Computed values

AgHf4N2 (Cmcm) | DFT (r2SCAN) | states at Fermi level with spin-orbit coupling 0.32 per eV per atom
Ga2Pt4La3 (C2/m) | DFT (r2SCAN) | states at Fermi level with spin-orbit coupling 0.56 per eV per atom
Sr2Zr7O16 (R-3) | DFT (r2SCAN) | calculated least direct gap slope with log volume -2.77 eV | hydrostatic bulk modulus 187 GPa
TaMnZn2O6 (P1) | r2SCAN+U | mean spins with what they induce (Mn) 4 μB
CsNpBS4 (P21/m) | DFT (r2SCAN) | nearest neighbours (B–S) 1.91 Å | nearest neighbours (Np–S) 2.67 Å | nearest neighbours (Cs–S) 3.44 Å
In3ZnSc2 (Fmmm) | DFT (r2SCAN) | mean Bader charge (Sc) 1.33 e | mean Bader charge (Zn) -0.48 e | mean Bader charge (In) -0.73 e
GaCoNd (Pnma) | DFT (r2SCAN) | states at the Fermi level 0.53 per eV per atom
B4TeO8 (C2/c) | DFT (r2SCAN) | mean Bader basin volume (B) 1.2 Å³ | mean Bader basin volume (Te) 14.8 Å³ | mean Bader basin volume (O) 11.7 Å³
Ag2ZrHfGe4 (P4mm) | DFT (r2SCAN) | width of hyperbolic range 0.00 eV | mean interband ε2 from 800 to 2500 nm 37
In2Au4Ba (I4/mcm) | DFT (r2SCAN) | quadrupole coupling size (In) 203 MHz | highest NQR line (In) 33.8 MHz
Cr4Ti2Si3C3 (C2/c) | DFT (r2SCAN) | mean Bader charge (Ti) 1.55 e | mean Bader charge (Cr) 0.95 e | mean Bader charge (Si) -0.69 e | mean Bader charge (C) -1.62 e
ZrMo (P4/nmm) | DFT (r2SCAN) | unscreened plasma energy of free electrons 5.23 eV | least unscreened plasma energy over polarisations 4.40 eV | lowest plasmon 12.64 eV | sunlight absorbed by an opaque piece 36 % | daylight through a 10 nm film 15 % | width of hyperbolic range 0.00 eV
AgCuBa2Sb2 (P-6m2) | r2SCAN+rVV10 | distance to the next valence band 0.00 eV
Ni6In2C (Fm-3m) | DFT (r2SCAN) (remark: metallic, and in good metals electrons carry most of the heat) | electronic thermal conductivity by Wiedemann Franz at 300 K 39 W/(m K) | bulk over shear modulus 3.44 | longitudinal sound speed 5.19 km/s | transverse sound speed 2.38 km/s | mean sound speed 2.68 km/s | Debye temperature 350 K | minimum lattice thermal conductivity 1.1 W/(m K)
WVMg2O6 (P2_1/c) | r2SCAN+U | net magnetic moment 0.00 μB per atom
TiUK2S6 (Cm) | DFT (r2SCAN) | distance to the next valence band 0.05 eV
Pd12HfY3 (P4/mmm) | DFT (r2SCAN) | states at the Fermi level 0.25 per eV per atom
SnNa4O3 (Cc) | DFT (r2SCAN) | mean Bader basin volume (Na) 9.7 Å³ | mean Bader basin volume (Sn) 33.3 Å³ | mean Bader basin volume (O) 20.1 Å³
AgRuSrP (P4/nmm) | DFT (r2SCAN) | field gradient Vzz (Sr) -6.85 ×10²¹ V/m² | field gradient's asymmetry (Sr) 0.00 | quadrupole coupling size (Sr) 50.5 MHz | highest NQR line (Sr) 8.42 MHz | field gradient Vzz (Ru) 6.19 ×10²¹ V/m² | field gradient's asymmetry (Ru) 0.00
AlPt2Ba2 (C2/c) | DFT (r2SCAN) | volume 26.2 Å³ per atom
La6Sn2NF (Fm-3m) | r2SCAN+rVV10 | interband ε2 (3 eV) 12 | interband ε2 (5 eV) 6.4
Ca2Rb2Si3O9 (Pc) | DFT (r2SCAN) | shear modulus 30.5 GPa | Young's modulus 79.1 GPa | Poisson ratio 0.29 | density 3.08 g/cm³ | hydrostatic bulk modulus 63.7 GPa | universal anisotropy index 0.26
Mg3AgZn2 (P4/mmm) | DFT (r2SCAN) | states at the Fermi level 0.27 per eV per atom
Al11PdLa (C2/m) | DFT (r2SCAN) | mean Bader charge (La) 1.29 e | mean Bader charge (Pd) -2.69 e | mean Bader charge (Al) 0.13 e
C6H10N4O (P-1) | hybrid DFT (HSE06) | calculated least direct gap 5.18 eV | calculated band gap with spin-orbit coupling 5.10 eV
NiMgKAtO6 (P312) | hybrid DFT (HSE06) | calculated least direct gap 2.43 eV | calculated band gap with spin-orbit coupling 2.46 eV
Zr3C2S (P6_3/mmc) | DFT (r2SCAN) | electrons per atom (filled shells, Zr 4d) 2.9 | band centre from the Fermi level (filled shells, Zr 4d) -3.84 eV | electrons per atom (filled shells, C 2p) 3.3 | band centre from the Fermi level (filled shells, C 2p) -3.46 eV | electrons per atom (filled shells, S 3p) 4.7 | band centre from the Fermi level (filled shells, S 3p) -5.24 eV
GaInMg6 (P4/mmm) | DFT (r2SCAN) | mean Bader basin volume (Mg) 10.7 Å³ | mean Bader basin volume (In) 53.4 Å³ | mean Bader basin volume (Ga) 51.8 Å³
Sr2RuZnN (P4/mmm) | DFT (r2SCAN) | interband ε2 (3 eV) 4.7 | interband ε2 (5 eV) 4.5
Nb3NpCs2O12 (R-3m) | DFT (r2SCAN) | formation energy -2.77 eV per atom
Ti2NbFe (P4/mmm) | DFT (r2SCAN) | electrons per atom (filled shells, Ti 3d) 2.9 | band centre from the Fermi level (filled shells, Ti 3d) -1.83 eV | electrons per atom (filled shells, Nb 4d) 4.5 | band centre from the Fermi level (filled shells, Nb 4d) -1.74 eV | electrons per atom (filled shells, Fe 3d) 6.9 | band centre from the Fermi level (filled shells, Fe 3d) -1.94 eV
SnAu2 (Pnma) | DFT (r2SCAN) | colour CIELAB (L*) 91 | colour CIELAB (a*) -1 | colour CIELAB (b*) 2 | colour CIELAB (C*) 2